Simulation summary

## InGaZnO₄ in a low-density amorphous state at 5.24 g/cm³, O atom (bonded to 2 In and 1 Ga; 3.52 Å from the defect) at interstitial H (charge -1; as a hydroxyl; nearest metals In at 2.5 Å, In at 2.7 Å, Zn at 2.8 Å, In at 2.8 Å and In at 3.1 Å)
HSE06 on r2SCAN geometries results
remark: such values missed their lab check; a learned potential made the glass; metals trap two of the electrons, and in HSE06 such forms are almost never as stable as charge +1; includes a lasting rearrangement of the glass
¹⁷O quadrupolar coupling constant C_Q: 5.73 MHz